Pb4S3Se in Cmmm, no. 65 (biaxial ε_∥ = -3%, (001) plane) was studied in PET-OMat-S (machine-learned potential), where its energy relative to the unstrained cell equals 14.60 meV/atom and its mean in-plane stress, positive in tension equals -2.932 GPa.
Within r²SCAN+D3(BJ), rutile SnO2 in P4_2/mnm, no. 136 (biaxial ε_∥ = +2.4%, (110) plane) is found to have an energy relative to the unstrained cell of 22.43 meV/atom and a mean in-plane stress, positive in tension of 11.84 GPa.
Within GFN1-xTB (tight binding), Ga5P2As3 in R3m (+1.5% uniaxial strain along [11-20]) is found to have an energy relative to the unstrained cell of 1.395 meV/atom and a uniaxial stress, positive in tension of 1.263 GPa.
Hf2SnSiO8 in I-4m2 (+3% biaxial strain in the (100) plane) was studied in r²SCAN+D3(BJ)-ATM, where its energy relative to the unstrained cell equals 23.38 meV/atom and its mean in-plane stress, positive in tension equals 10.21 GPa.
Within PET-MAD-S 1.6 (machine-learned potential), cuprite Cu2O (uniaxial [111] strain of +3%, laterally clamped) is found to have an energy relative to the unstrained cell of 4.861 meV/atom and a uniaxial stress, positive in tension of 4.021 GPa.
Within DFT (r2SCAN), In2Al4NP5 in Cm (+0.75% uniaxial strain along [100]) is found to have an energy relative to the unstrained cell of 0.440 meV/atom and a uniaxial stress, positive in tension of 0.976 GPa.
Within DFT (PBEsol), CaZn2P2 in P-3m1, no. 164 (biaxial ε_∥ = -3%, (10-10) plane) is found to have an energy relative to the unstrained cell of 18.83 meV/atom and a mean in-plane stress, positive in tension of -5.432 GPa.
Within PET-OMAD-S (machine-learned potential), NaBiS2 in R-3m (-0.5% biaxial strain in the (0001) plane) is found to have an energy relative to the unstrained cell of 0.330 meV/atom and a mean in-plane stress, positive in tension of -0.452 GPa.
A nanosheet of Hf3TiS8 (+1% in-plane biaxial strain) was studied in MACE-MPA-0+D3(BJ) (machine-learned potential), where its energy relative to the unstrained cell equals 2.428 meV/atom and its mean in-plane stress, positive in tension equals 1.036 N/m.
Within PET-OMat-S (machine-learned potential), olivine LiFePO4 (biaxial ε_∥ = -1%, (001) plane) (remark: not the ground state) is found to have an energy relative to the unstrained cell of 1.297 meV/atom and a mean in-plane stress, positive in tension of -1.964 GPa.
Within DFT (LDA), orthorhombic perovskite BaTiO3 (biaxial ε_∥ = +1.2%, (001) plane) is found to have an energy relative to the unstrained cell of 4.154 meV/atom and a mean in-plane stress, positive in tension of 4.412 GPa.
rock salt ScN (applied [001]–[110] shear of +2.25%) was studied in PET-OMAD-S (machine-learned potential), where its energy relative to the unstrained cell equals 2.960 meV/atom and its shear stress equals 3.774 GPa.